With r²SCAN+rVV10 shifted to the HSE06 gap, we obtain for orthorhombic C4H4CdN10 [Pbcn, No. 60] a calculated onset energy in excess of the band gap Eg of 0.01 eV, an absorption threshold for vertical transitions at α = 10 μm⁻¹ of 1.95 eV, an α_direct at λ = 589 nm of 75 per μm and an ideal solar cell efficiency for a 0.5 μm thick absorber with direct absorption only of 27.2 %.

Calculations on tetragonal SmSF [P4/nmm, No. 129] with r²SCAN shifted to the HSE06 gap (remark: 4f levels left out) yield a calculated onset energy in excess of the band gap Eg of 0.46 eV, an absorption threshold for vertical transitions at α = 10 μm⁻¹ of 4.59 eV, an α_direct at λ = 589 nm of 0.00 per μm and an ideal solar cell efficiency for a 0.5 μm thick absorber with direct absorption only of 10.1 %.